compound & symmetry & measured & functional & result \\
\hline
KLaC$_{2}$O$_{6}$ & Pmn2$_{1}$ & - & PBEsol & lattice constant a 5.114 Å; lattice constant b 6.404 Å; lattice constant c 8.283 Å; density 3.648 g/cm³; mean distance to the nearest neighbour 1.551 Å; mean distance from C to its 3 nearest neighbours 1.295 Å \\
tin diselenide & I-42d & SnSe2 (CdI2 type, P-3m1): smallest direct gap = 1.97 eV (single crystal, 77 K, allowed direct transitions, optical absorption edge) & PBE & calculated smallest direct gap 1.308 eV \\